Calculated properties

K3FeTe2O9 [P-3m1] by r2SCAN+U -> theoretical band gap with spin-orbit coupling 0.00 eV